Computed values

Li3TaSe4 [P-43m] by PET-OMat-S (machine-learned potential) (remark: without LO-TO splitting) -> highest optical phonon frequency at Γ 371 cm^-1
InAl2P3 [P3m1], at 1 GPa by r²SCAN -> lowest optical phonon frequency at Γ (imaginary shown as negative) 68.20 cm^-1, lattice thermal conductivity at 300 K, averaged over x, y and z 37.23 W m⁻¹ K⁻¹, κ_L perpendicular to c at 300 K 45.37 W m⁻¹ K⁻¹, c-axis lattice thermal conductivity at 300 K 20.96 W m⁻¹ K⁻¹, mean κ_lat of the monoisotopic crystal at T = 300 K 37.32 W m⁻¹ K⁻¹